Computed values

Q: What does r2SCAN-L give for trigonal HfZrNi2Au2Al2 (space group P3m1) (superlattice with 1/1 periodicity)?
A: The average DOS within approximately ±0.4 eV of the Fermi level is 0.472 states/eV per atom.

Q: What does WC give for cubic LiAu2 (space group Fd-3m)?
A: The average DOS within approximately ±0.4 eV of the Fermi level is 0.269 states/eV per atom.

Q: What does BEEF-vdW give for orthorhombic ordered Sr1.5Ca1.5Zn (space group Pmmm) (superlattice with 1/1 periodicity)?
A: The average DOS within approximately ±0.4 eV of the Fermi level is 0.997 states/eV per atom.

Task: estimate the r²SCAN result for hexagonal WC (space group P-6m2).
Answer: average DOS within approximately ±0.4 eV of the Fermi level 0.142 states/eV per atom

Task: estimate the GGA-PBEsol result for rhombohedral Ag2In2SeSTe2 (space group R3m) (superlattice with 2/2 periodicity).
Answer: average DOS within approximately ±0.4 eV of the Fermi level 0.308 states/eV per atom

Task: estimate the LAK result for trigonal HfNbS2Te2 (space group P3m1).
Answer: average DOS within approximately ±0.4 eV of the Fermi level 0.451 states/eV per atom

Q: What does GGA-PBEsol give for hexagonal InTe (space group P6_3/mmc)?
A: The average DOS within approximately ±0.4 eV of the Fermi level is 0.320 states/eV per atom.

Q: What does rMS-RPBEl give for monoclinic TaNbSe2S2 (space group Pm) (superlattice with 2/2 periodicity)?
A: The average DOS within approximately ±0.4 eV of the Fermi level is 0.482 states/eV per atom.

Task: estimate the MS-PBEl result for hexagonal BaSrAu2Si2 (space group P-6m2) (superlattice with 4/4 periodicity).
Answer: average DOS within approximately ±0.4 eV of the Fermi level 0.552 states/eV per atom

Q: What does r²SCAN give for tetragonal CuAuSn (space group I4/mmm)?
A: The average DOS within approximately ±0.4 eV of the Fermi level is 0.292 states/eV per atom.

Q: What does HSE give for tetragonal CoNiGa2 (space group P4/mmm) (superlattice with 2/2 periodicity)?
A: The average DOS within approximately ±0.4 eV of the Fermi level is 0.270 states/eV per atom.

Task: estimate the rVV10 result for B82-Zr2Al (space group P63/mmc).
Answer: average DOS within approximately ±0.4 eV of the Fermi level 0.963 states/eV per atom

Q: What does r2SCAN+SOC give for orthorhombic Hf2TiN (space group Cmmm)?
A: The average DOS within approximately ±0.4 eV of the Fermi level is 0.587 states/eV per atom.

Q: What does PBEsol+SOC give for Rh6CoNi (space group P4/mmm) (1 + 1 superlattice)?
A: The average DOS within approximately ±0.4 eV of the Fermi level is 1.476 states/eV per atom, the largest atomic spin magnetic moment is 1.783 Bohr magnetons and the max. abs. orbital moment on a single atom is 0.074 Bohr magnetons.

Q: What does GGA-PBEsol give for L10 NiFe?
A: The average DOS within approximately ±0.4 eV of the Fermi level is 0.832 states/eV per atom, the spin polarisation near the Fermi level is -20.96 %, the G_VRH is 103.6 GPa, the VRH Young's modulus is 266.2 GPa, the C11 is 390.6 GPa and the C12 is 43.65 GPa.

Task: estimate the SCAN result for tetragonal TaFeNi2 (space group P4/mmm).
Answer: average DOS within approximately ±0.4 eV of the Fermi level 0.571 states/eV per atom, spin polarisation near the Fermi level -74.66 % and largest atomic spin magnetic moment 1.652 Bohr magnetons